Computed values

GGA-PBEsol gives HfFe4Zn [F-43m] a volume of 12.5 Å³ per atom. r²SCAN gives MnAlB [C2/m] a volume of 10.3 Å³ per atom. HSE predicts that ScCoBC [Pmm2] (3 + 3 superlattice) has a volume of 10.9 Å³ per atom. HSE gives MgGa2Se4 [P-42m] a volume of 25.5 Å³ per atom. GGA-PBEsol predicts that Na2ZnFeF6 [Amm2] (superlattice, 2/2 stacking) has a volume of 11.5 Å³ per atom. r²SCAN predicts that AgAl2S3Br [Cm] has a volume of 23.7 Å³ per atom. SevenNet-0 (machine-learned potential) gives Ba2CrWNi2As4 [C222] (superlattice, 2/2 stacking) a volume of 21.5 Å³ per atom. PET-OMAD-S+D3(BJ) (machine-learned potential) gives In2SeSH2 [P1] (superlattice, 1/1 stacking) (remark: doubtful: it relaxed to a cell whose proportions differ from the given one's by over 8%) a volume of 20.9 Å³ per atom. EAM (force field) gives MoWAg2CuAl3 [Pm] (superlattice, 2/2 stacking) a volume of 16.4 Å³ per atom. r²SCAN gives CsKBa2Sb2 [P-3m1] (superlattice, 1/1 stacking) a volume of 40.9 Å³ per atom. GGA-PBEsol gives RuIrNi4Al2C [P4/mmm] (superlattice, 2/2 stacking) a volume of 11.5 Å³ per atom. GGA-PBEsol gives Cu3FeSe2S2 [Cmm2] (1 + 1 superlattice) a volume of 19.1 Å³ per atom.